Sr3Pd7Si2 in C2/m, As substituting for Si, 1 in 6 | r2SCAN meta-GGA | lattice constant a: 9.936 Å | lattice constant b: 5.735 Å | lattice constant c: 8.825 Å | mean distance from the doped site to its 6 nearest neighbours: 2.483 Å | change in volume per atom: 0.583 %